Computed values

Calculations on Ti on Al's site in Al2(CN2)3 (R-3c) (in equilibrium with the phases into which the crystal would decompose) with r2SCAN with HSE06 band edges yield an energy of defect formation with the Fermi level at the gap centre of 0.81 eV.
Calculations on the (010) surface of LaFeSi2 (lanthanum iron silicide) (Cmcm, #63) (top layer Si, then 2 Fe) with r²SCAN yield a work function Φ of 5.0 eV.
Calculations on the (H_i–Sc_Mg) defect complex in MgO (magnesium oxide) with PBE0 yield an association energy (> 0 is attractive) for Sc_Mg^+1 + H_i^+1 ⇌ (Sc_Mg–H_i)^+2 of -0.35 eV and an association energy (> 0 is attractive) for Sc_Mg^+1 + H_i^-1 ⇌ (Sc_Mg–H_i)^0 of 1.31 eV.
Calculations on Gd_Cu in CuAu-ordered AlCuS2 with r2SCAN with HSE06 band edges (remark: further charges may be stable) yield a zero-phonon line for hole capture in charge state 0 of 1.44 eV, a lattice relaxation energy for hole capture by the 0 charge state of 0.70 eV, a ⟨ħω⟩ (h⁺ capture, initial q = 0) of 30 meV, a classical barrier ΔE_b for non-radiative hole capture in the 0 charge state of 0.20 eV, an emission peak energy for radiative hole capture in charge state 0 of 0.75 eV and a full width at half maximum of the emission band at 300 K for hole capture at charge 0 of 0.47 eV.
Calculations on Li on Sr's site in Sr2GaSiP (P21/m) (site 2e at 0.18 0.25 0.4, in the growth that favours it most) with r2SCAN+rVV10 with HSE06 band edges yield an E_f(q = +1, E_F = E_VBM) of 2.07 eV, an E_f(q = 0, E_F = E_VBM) of 1.95 eV and an E_f(q = -1, E_F = E_VBM) of 1.96 eV.
Calculations on the (10-10) surface of LaPd2In intermetallic (P63/mmc, #194) (top layer 2 In, then LaPd2) with r²SCAN yield a work function Φ of 4.0 eV.
Calculations on V_K in AgK5O2S (P4/mmm, #123) (site 1a at 0 0 0) with r2SCAN+rVV10 with HSE06 band edges (remark: further charges may be stable) yield an ε(0/-1) − E_v of 1.03 eV and an E_c − ε(0/-1) of 1.90 eV.
Calculations on C on Al's site next to Cl on O's site in α-Al2O3 (R-3c) with HSE (remark: C_Al–Cl_O can rearrange into a lower defect) yield an association energy (> 0 is attractive) for C_Al^+1 + Cl_O^+1 ⇌ (C_Al–Cl_O)^+2 of 0.83 eV, an association energy (> 0 is attractive) for C_Al^0 + Cl_O^+1 ⇌ (C_Al–Cl_O)^+1 of 1.49 eV and an association energy (> 0 is attractive) for C_Al^-1 + Cl_O^+1 ⇌ (C_Al–Cl_O)^0 of 1.81 eV.